When AgBi3S5 (space group C2/m) (+3% biaxial strain in the (100) plane, other dimensions held) is calculated with r2SCAN, the avg. NN distance r_NN is 2.647 angstrom, the minimum distance from S to its nearest neighbors is 2.526 angstrom and the longest center-to-vertex distance in the S coordination polyhedron is 3.129 angstrom.